Compound  Case  Functional  Remark  Photon energy at which the O K-edge absorption cross section first reaches 0.25 Mb [eV]  O K-edge XAS centroid (528–548 eV) [eV]  O K-edge absorption peak energy (single peak) [eV]
amorphous InGaZnO4 of low density (5.53 g/cm³)  O atom (neighbours Ga at 1.85 Å (which has 4 O), Zn at 1.89 Å (4 O), In at 2.10 Å (5 O)), defect-free, quenched sample 3, 1 eV broadening, energy scale calibrated to ZnO's measured peak  LAK with a full core hole on r²SCAN geometries  such values missed their lab check; a learned potential made the glass  532.01  538.53  534.3